At the revTPSS level, ordered Na0.5Li0.5S in P6_3/mmc, No. 194 (biaxial ε_∥ = -1.5%, (0001) plane) shows a volume per atom of 19.2 Å3/atom.